Calculated properties

We ran r2SCAN on Al6C3N2 (R-3m) and found that its shear modulus is 120 GPa, its Young's modulus is 295 GPa, its Poisson ratio is 0.22, its density is 3.04 g/cm³, its hydrostatic bulk modulus is 178 GPa and its universal anisotropy index is 0.21. In the lab, it shows a density of 3.04 g/cm³.

We ran r2SCAN on Ag<sub>2</sub>HfS<sub>3</sub> (Cmce, No. 64) and found that its shear modulus is 22.4 GPa, its Young's modulus is 61.3 GPa, its Poisson ratio is 0.37, its density is 6.68 g/cm³, its hydrostatic bulk modulus is 76.2 GPa and its universal anisotropy index is 0.93.

When BaMg<sub>5</sub>As<sub>4</sub> (P-3m1, No. 164) is calculated with r2SCAN, the shear modulus is 27.8 GPa, the Young's modulus is 71.1 GPa, the Poisson ratio is 0.28, the density is 3.86 g/cm³, the hydrostatic bulk modulus is 53.7 GPa and the universal anisotropy index is 0.70.

We ran r2SCAN+rVV10 on CsTb<sub>2</sub>Ag<sub>3</sub>Se<sub>5</sub> (Cmcm, No. 63) and found that its shear modulus is 23.4 GPa, its Young's modulus is 60.5 GPa, its Poisson ratio is 0.29, its density is 6.78 g/cm³, its hydrostatic bulk modulus is 48.9 GPa and its universal anisotropy index is 0.31.